crystal	space group	case	theory	remark	substitution energy E_sub [eV]
NbRu2Al	No. 225	W-for-Nb substitution, 1 in 8	MACE-MPA-0 (machine-learned potential)	-	0.97
Mg2IrAl3	R-3m	Au substituting for Ir, 1 in 8	GGA-PBEsol	-	1.10
Sc5SbSe4	No. 12	Cl-for-Se substitution (site 1 of 2), 1 in 12	MACE-MPA-0 (machine-learned potential)	-	0.77
RuIr3	No. 139	Pt-for-Ir substitution (site 2 of 2), 1 in 24	TM	doubtful: it includes the strain energy of another functional's geometry	0.28
Ba6Mg7	R-3m	In substituting for Mg (3-fold site), 1 in 14	PET-MAD-S 1.6 (machine-learned potential)	-	-0.86
NbVCu2Ge4	No. 99	Ta-for-vanadium substitution, 1 in 4	r²SCAN+rVV10+SOC	doubtful: it includes the strain energy of another functional's geometry	-0.17
Ca3HfZr2N6	No. 12	As-for-N substitution (next to 3 Ca, 2 Hf and 1 Zr), 1 in 18	mBEEF	doubtful: it includes the strain energy of another functional's geometry	3.50
YAuSi	No. 157	Ag-for-Au substitution, 1 in 9	mBEEF	doubtful: it includes the strain energy of another functional's geometry	0.67
ordered AlAs0.875Sb0.125	No. 25	Hg-for-Al substitution (site 6 of 6), 1 in 16	GGA-PBEsol	-	1.41
Co4Ga3Ge	No. 123	Fe-for-Co substitution (8-fold site), 1 in 16	GGA-PBEsol	-	0.22
CaGa3Al	I4mm	Cd substituting for Al, 1 in 9	optB88-vdW	doubtful: it includes the strain energy of another functional's geometry	0.31
ilmenite-type calcium tin oxide	-	Ag-for-Ca substitution, 1 in 8	HSE	doubtful: it includes the strain energy of another functional's geometry	7.45